At the HSE06+D3(BJ) level, Sc3AsS2Se4 (Cm) (remark: without LO-TO splitting) shows a maximum zone-center phonon frequency (no LO-TO splitting) of 343 cm⁻¹. According to MS0, intermetallic Pd7Zn (Fm-3m) has an enthalpy of formation of -0.17 eV atom⁻¹. According to AM05, Mo3HfCN3 (P4mm) (on the lattice of Ti3HfCN3) has a DOS near EF (about ±0.2 eV) of 0.547 states/eV per atom. At the PBEsol level, zirconium titanium arsenide (ZrTiAs2) (P63mc) shows an enthalpy of formation of -1.10 eV atom⁻¹.